DD-r²SCAN predicts that the Cr_Ga defect in wurtzite GaN (net magnetization 2 μB (q = +1), 3 μB (q = 0)) (remark: such values missed their lab check) has an Eem for electron capture at q = +1 (vertical, if radiative) of 0.75 eV, a vertical optical transition energy for electron ionization at q = 0 of 2.33 eV, a vertical optical emission energy, defect to valence band, charge 0 before capture of 1.36 eV and a vertical photoionization energy for hole emission from charge state +1 of 2.94 eV.
DD-r²SCAN predicts that Se on Si's site next to interstitial H in diamond cubic Si (Fd-3m) (net spin 0 μB at charge +1 and 1 μB at charge 0) (remark: depends on the cell's size; such values missed their lab check) has an Eem for electron capture at q = +1 (vertical, if radiative) of 0.07 eV, a vertical optical transition energy for electron ionization at q = 0 of 0.14 eV, a vertical optical emission energy, defect to valence band, charge 0 before capture of 1.01 eV and a vertical photoionization energy for hole emission from charge state +1 of 1.08 eV.
HISS predicts that C on O's site in monoclinic HfO2 (P21/c) (on the O site with 3 Hf neighbours at a mean 2.08 Å, net spin 0 μB at charge +4 and 1 μB at charge +3, in a metastable form at charge +3) (remark: it has rearranged away from the named sites; such values missed their lab check) has an Eem for electron capture at q = +4 (vertical, if radiative) of 1.76 eV and a vertical optical transition energy for electron ionization at q = +3 of 4.72 eV.
DD-r²SCAN gives the P_Si defect in low quartz (SiO₂) (μ_tot(q = 0) = 1 μB, μ_tot(q = -1) = 0 μB, q = 0 in a metastable atomic configuration) (remark: one charge is never the lowest (negative U); such values missed their lab check) an Eem for electron capture at q = 0 (vertical, if radiative) of 0.68 eV, a vertical optical transition energy for electron ionization at q = -1 of 7.20 eV, a vertical optical emission energy, defect to valence band, charge -1 before capture of 3.38 eV and a vertical photoionization energy for hole emission from charge state 0 of 9.90 eV.